1. gaseous HfCl2(NMe2), name: dichloro(dimethylamido)hafnium: ωB97M-V//ωB97X-D3(BJ) Hf 5d character of the excess-electron orbital in the relaxed anion 49 %, Hf 6s character of the excess-electron orbital in the relaxed anion 43 %, proportion of the additional electron's orbital in the relaxed negative ion not described by the free atoms' occupied shells 6 %, root-mean-square orbital radius r_rms of the excess electron (relaxed anion) 2.1 Å
2. gaseous HfClBr3, name: tribromochlorohafnium: ωB97M-V//ωB97X-D3(BJ) Hf 5d character of the excess-electron orbital in the relaxed anion 62 %, Hf 6s character of the excess-electron orbital in the relaxed anion 16 %, Br 4p character of the excess-electron orbital in the relaxed anion 10 %, proportion of the additional electron's orbital in the relaxed negative ion not described by the free atoms' occupied shells 10 %, root-mean-square orbital radius r_rms of the excess electron (relaxed anion) 1.8 Å
3. gaseous Hf(MeCp)2Me(OMe), name: methoxo(methyl)bis(methylcyclopentadienyl)hafnium: ωB97M-V//ωB97X-D3(BJ) (remark: more diffuse functions might bind the anion more; the ion is at best metastable) Hf 5d character of the excess-electron orbital in the relaxed anion 52 %, C 2p character of the excess-electron orbital in the relaxed anion 34 %, proportion of the additional electron's orbital in the relaxed negative ion not described by the free atoms' occupied shells 7 %, root-mean-square orbital radius r_rms of the excess electron (relaxed anion) 2.1 Å
4. gaseous HfF2, name: hafnium difluoride: ωB97M-V//ωB97X-D3(BJ) Hf 5d character of the excess-electron orbital in the relaxed anion 93 %, proportion of the additional electron's orbital in the relaxed negative ion not described by the free atoms' occupied shells 6 %, root-mean-square orbital radius r_rms of the excess electron (relaxed anion) 1.6 Å
5. gaseous HfCl2(OtBu), name: (tert-butoxo)dichlorohafnium: ωB97M-V//ωB97X-D3(BJ) Hf 5d character of the excess-electron orbital in the relaxed anion 48 %, Hf 6s character of the excess-electron orbital in the relaxed anion 44 %, proportion of the additional electron's orbital in the relaxed negative ion not described by the free atoms' occupied shells 7 %, root-mean-square orbital radius r_rms of the excess electron (relaxed anion) 2.1 Å
6. gaseous HfCl3Br, name: bromotrichlorohafnium: ωB97M-V//ωB97X-D3(BJ) Hf 5d character of the excess-electron orbital in the relaxed anion 61 %, Hf 6s character of the excess-electron orbital in the relaxed anion 18 %, Cl 3p character of the excess-electron orbital in the relaxed anion 8 %, proportion of the additional electron's orbital in the relaxed negative ion not described by the free atoms' occupied shells 10 %, root-mean-square orbital radius r_rms of the excess electron (relaxed anion) 1.8 Å
7. gaseous HfCl2(NH3), name: amminedichlorohafnium: ωB97M-V//ωB97X-D3(BJ) Hf 5d character of the excess-electron orbital in the relaxed anion 84 %, Hf 6s character of the excess-electron orbital in the relaxed anion 5 %, proportion of the additional electron's orbital in the relaxed negative ion not described by the free atoms' occupied shells 9 %, root-mean-square orbital radius r_rms of the excess electron (relaxed anion) 1.6 Å
8. gaseous HfCpF, name: (cyclopentadienyl)fluorohafnium: ωB97M-V//ωB97X-D3(BJ) Hf 5d character of the excess-electron orbital in the relaxed anion 76 %, C 2p character of the excess-electron orbital in the relaxed anion 11 %, Hf 6s character of the excess-electron orbital in the relaxed anion 8 %, proportion of the additional electron's orbital in the relaxed negative ion not described by the free atoms' occupied shells 5 %, root-mean-square orbital radius r_rms of the excess electron (relaxed anion) 1.8 Å
9. gaseous Hf(NCO)4, name: tetrakis(isocyanato)hafnium: ωB97M-V//ωB97X-D3(BJ) Hf 5d character of the excess-electron orbital in the relaxed anion 62 %, Hf 6s character of the excess-electron orbital in the relaxed anion 22 %, C 2p character of the excess-electron orbital in the relaxed anion 5 %, proportion of the additional electron's orbital in the relaxed negative ion not described by the free atoms' occupied shells 6 %, root-mean-square orbital radius r_rms of the excess electron (relaxed anion) 1.9 Å
10. gaseous HfCl3(OEt), name: trichloro(ethoxo)hafnium: ωB97M-V//ωB97X-D3(BJ) Hf 5d character of the excess-electron orbital in the relaxed anion 59 %, Hf 6s character of the excess-electron orbital in the relaxed anion 25 %, Cl 3p character of the excess-electron orbital in the relaxed anion 7 %, proportion of the additional electron's orbital in the relaxed negative ion not described by the free atoms' occupied shells 8 %, root-mean-square orbital radius r_rms of the excess electron (relaxed anion) 1.8 Å
11. gaseous Hf(GeH3)Cl3, name: trichloro(germyl)hafnium: ωB97M-V//ωB97X-D3(BJ) Hf 5d character of the excess-electron orbital in the relaxed anion 68 %, Hf 6s character of the excess-electron orbital in the relaxed anion 11 %, Cl 3p character of the excess-electron orbital in the relaxed anion 8 %, proportion of the additional electron's orbital in the relaxed negative ion not described by the free atoms' occupied shells 10 %, root-mean-square orbital radius r_rms of the excess electron (relaxed anion) 1.8 Å
12. gaseous Hf(OiPr)2, name: diisopropoxohafnium: ωB97M-V//ωB97X-D3(BJ) Hf 5d character of the excess-electron orbital in the relaxed anion 97 %, root-mean-square orbital radius r_rms of the excess electron (relaxed anion) 1.6 Å
13. gaseous HfCl2(OMe)2, name: dichlorodimethoxohafnium: ωB97M-V//ωB97X-D3(BJ) Hf 5d character of the excess-electron orbital in the relaxed anion 58 %, Hf 6s character of the excess-electron orbital in the relaxed anion 31 %, proportion of the additional electron's orbital in the relaxed negative ion not described by the free atoms' occupied shells 6 %, root-mean-square orbital radius r_rms of the excess electron (relaxed anion) 1.8 Å
14. gaseous Hf(EtCp)(NMe2), name: (dimethylamido)(ethylcyclopentadienyl)hafnium: ωB97M-V//ωB97X-D3(BJ) Hf 5d character of the excess-electron orbital in the relaxed anion 76 %, C 2p character of the excess-electron orbital in the relaxed anion 13 %, Hf 6s character of the excess-electron orbital in the relaxed anion 6 %, root-mean-square orbital radius r_rms of the excess electron (relaxed anion) 1.9 Å
15. gaseous HfCl3(OAc), name: (acetato)trichlorohafnium: ωB97M-V//ωB97X-D3(BJ) Hf 5d character of the excess-electron orbital in the relaxed anion 69 %, Hf 6s character of the excess-electron orbital in the relaxed anion 21 %, proportion of the additional electron's orbital in the relaxed negative ion not described by the free atoms' occupied shells 8 %, root-mean-square orbital radius r_rms of the excess electron (relaxed anion) 1.6 Å
16. gaseous HfCl3(NiPr2), name: trichloro(diisopropylamido)hafnium: ωB97M-V//ωB97X-D3(BJ) Hf 5d character of the excess-electron orbital in the relaxed anion 64 %, Hf 6s character of the excess-electron orbital in the relaxed anion 18 %, Cl 3p character of the excess-electron orbital in the relaxed anion 8 %, proportion of the additional electron's orbital in the relaxed negative ion not described by the free atoms' occupied shells 8 %, root-mean-square orbital radius r_rms of the excess electron (relaxed anion) 1.8 Å